DFT results

Task: estimate the DFT-r2SCAN result for the complex formed by a hydrogen interstitial defect and a nitrogen interstitial defect in c-Si (C1 geometry, q = 0) (remark: the structure may be metastable in r2SCAN).
Answer: bond length N-H (at the defect, 64-site cell, one k-point) 1.015 Å and net spin moment 0 μB

Q: What does r²SCAN+rVV10 give for a surface N atom (bonded to H and 3 Ti; level with the surface's top heavy atom; one of 12 alike) of TiN(111) slab capped by a complete layer of NH in place of the next N plane (remark: an idealized termination)?
A: The bond length N-H is 1.02 Å and the bond length N-Ti is 2.03 Å.

Q: What does r²SCAN+rVV10 give for an N atom (bonded to 2 H and C, and to Hf of the surface) of intact adsorbed aniline on amorphous HfO₂ with 6.7 F atoms/nm² (at a coverage of 0.84/nm²) (remark: one small patch, and a learned potential made the glass; the surface is metastable, as it has a lower form)?
A: The bond length N-H is 1.02 Å, the bond length N-C is 1.44 Å, the bond length N-Hf (to the surface) is 2.47 Å and the height above the adsorbate-free surface's top heavy atom is -0.4 Å.

Task: estimate the r²SCAN+rVV10 result for a surface N atom (bonded to H and Si, and to Hf of the adsorbate; 0.8 Å below the adsorbate-free surface's top heavy atom) beside the adsorbed product of the step N-H* + Hf(NMe2)4 → N-Hf(NMe2)3* + HNMe2 on a-Si₃N₄ with 4.3 NH₂ sites and 4.3 NH sites per nm² of surface (at a coverage of 0.86/nm²) (remark: one small patch, and a learned potential made the glass; the surface is metastable, as it has a lower form; the product may have lower forms).
Answer: bond length N-H 1.02 Å, bond length N-Si 1.71 Å and bond length N-Hf (to the adsorbate) 2.09 Å

Task: estimate the r²SCAN+rVV10 result for an N atom (in H3N2; bonded to 2 H and N, and to Rh of the surface) of the adsorbed product of the step N2H4 → NHNH2* + H* (N2H4 dissociates at a bond to H) on bare Rh(111) (coverage 1.01 per nm²) (remark: the product may have lower forms).
Answer: bond length N-H 1.02 Å, bond length N-N 1.44 Å, bond length N-Rh (to the surface) 2.12 Å and height above the adsorbate-free surface's top heavy atom 2.0 Å

Q: What does r²SCAN+rVV10 give for an N atom (in C12H33HfN4; bonded to H, 2 C and Hf; donating an H bond to O) of reacted Hf(NEtMe)4 (turned into C12H33HfN4 (with H from the slab, on O)) on α-quartz SiO2(0001) with 9.7 geminal silanols per nm² (coverage 0.70 per nm²) (remark: other products may be lower)?
A: The bond length N-H is 1.02 Å, the bond length N-C is 1.48 Å, the bond length N-Hf is 2.37 Å, the hydrogen-bond length from H to its acceptor (donated to O) is 2.05 Å and the height above the adsorbate-free surface's top heavy atom is 2.3 Å.

Q: What does r²SCAN+rVV10 give for an N atom (bonded to H, N and C) of intact adsorbed benzotriazole on bare Cu(111) (coverage 1.14 per nm²)?
A: The bond length N-H is 1.01 Å, the bond length N-N is 1.35 Å, the bond length N-C is 1.36 Å and the height above the adsorbate-free surface's top heavy atom is 2.9 Å.

Task: estimate the r²SCAN+rVV10 result for an N atom (bonded to H, and to O of the surface; accepting 2 H bonds from O) of intact adsorbed NH on hydroxylated α-Al₂O₃ (0001) facet with bridge-bonded OH at a surface concentration of 15.3/nm² (at a coverage of 0.73/nm²) (remark: at best metastable, as a reacted form is lower).
Answer: bond length N-H 1.02 Å, bond length N-O (to the surface) 1.53 Å, shortest hydrogen-bond length from H to its acceptor (accepted from O) 1.72 Å and height above the adsorbate-free surface's top heavy atom 1.4 Å

Q: What does r²SCAN+rVV10 give for an N atom (bonded to H and 2 C) of gaseous dimethylamine (HNMe2) (free molecule)?
A: The bond length N-H is 1.01 Å and the bond length N-C is 1.45 Å.

Q: What does r²SCAN+rVV10 give for an N atom (in H3N2; bonded to 2 H and N, and to Ru of the surface) of the adsorbed product of the step N2H4 → NHNH2* + H* (N2H4 dissociates at a bond to H) on Ru(0001) slab with an ordered (2×2) overlayer of O adatoms in threefold hcp positions (¼ monolayer) (at a coverage of 0.99/nm²) (remark: the product may have lower forms)?
A: The bond length N-H is 1.02 Å, the bond length N-N is 1.44 Å, the bond length N-Ru (to the surface) is 2.19 Å and the height above the adsorbate-free surface's top heavy atom is 0.9 Å.

Q: What does r²SCAN+rVV10 give for a surface N atom (bonded to 2 H and Al, and to Hf of the adsorbate; donating 2 H bonds to N; level with the adsorbate-free surface's top heavy atom) beside the adsorbed product of the step N-H* + N-Hf(NH2)3* → (N)2Hf(NH2)2* + NH3 (earlier: HfCl4 binds at N-H and loses Cl as HCl, then NH3 replaces the grafted group's Cl with NH2, releasing HCl (three times)) on AlN(101̄0) with coadsorbed NH₂ and H, one on each first-layer Al and N atom, respectively (at a coverage of 1.08/nm²) (remark: the product may have lower forms)?
A: The bond length N-H is 1.02 Å, the bond length N-Al is 1.88 Å, the bond length N-Hf (to the adsorbate) is 2.35 Å and the shortest hydrogen-bond length from H to its acceptor (donated to N) is 2.19 Å.

Task: estimate the r²SCAN+rVV10 result for an N atom (bonded to 3 H, and to Mo of the surface) of intact adsorbed NH3 on adsorbate-free Mo (110) facet (at a coverage of 0.89/nm²).
Answer: bond length N-H 1.02 Å, bond length N-Mo (to the surface) 2.29 Å and height above the adsorbate-free surface's top heavy atom 2.4 Å

Q: What does r²SCAN+rVV10 give for an N atom (bonded to H and 2 C, and to Si of the surface) of intact adsorbed HNEtMe on clean NiSi(010) (Pnma setting, b the shortest axis) (at a coverage of 0.89/nm²) (remark: the thin slab distorts; the surface is metastable, as it has a lower form)?
A: The bond length N-H is 1.03 Å, the shortest bond length N-C is 1.48 Å, the longest bond length N-C is 1.50 Å, the bond length N-Si (to the surface) is 1.95 Å and the height above the adsorbate-free surface's top heavy atom is 1.8 Å.

Q: What does r²SCAN+rVV10 give for an N atom (bonded to H, and to 3 Si of the surface) of intact adsorbed NH on clean CoSi₂(111) surface with Si–Co–Si trilayer termination (at a coverage of 0.91/nm²) (remark: a bond of the surface opens)?
A: The bond length N-H is 1.02 Å, the shortest bond length N-Si (to the surface) is 1.95 Å, the longest bond length N-Si (to the surface) is 1.99 Å and the height above the adsorbate-free surface's top heavy atom is 0.7 Å.

Q: What does r²SCAN+rVV10 give for an N atom (bonded to 2 H and C) of gaseous methylamine (MeNH2) (free molecule)?
A: The bond length N-H is 1.01 Å and the bond length N-C is 1.46 Å.

Q: What does r²SCAN+rVV10 give for an N atom (in C6H19N3Si; bonded to H, 2 C and Si) of reacted SiH(NMe2)3 (rearranged) on p(2×2)-O/Ir(111) (0.25 ML, fcc hollow) (at a coverage of 0.98/nm²) (remark: other products may be lower)?
A: The bond length N-H is 1.08 Å, the shortest bond length N-C is 1.48 Å, the longest bond length N-C is 1.49 Å, the bond length N-Si is 1.87 Å and the height above the adsorbate-free surface's top heavy atom is 1.8 Å.